Simulation summary

Ba6S5Te (C2/m, #12), shear strain of +4.5% between the [001] and [010] directions by r2SCAN meta-GGA (remark: without LO-TO splitting) → ω_max(Γ) 219 1/cm
MgBe2SeS2 (Cc, #9), uniaxially strained by -1.2% along [001] by SG4 (remark: without LO-TO splitting) → ω_max(Γ) 571 1/cm
yttrium lutetium oxide YLu3O8 (Cm, #8) by HSE06 hybrid DFT (remark: without LO-TO splitting) → ω_max(Γ) 1002 1/cm
intermetallic MoAl2Cu (P4/mmm, #123) by EAM (force field) (remark: doubtful: it relaxed to a cell whose proportions differ from the given one's by over 8%; without LO-TO splitting) → ω_max(Γ) 273 1/cm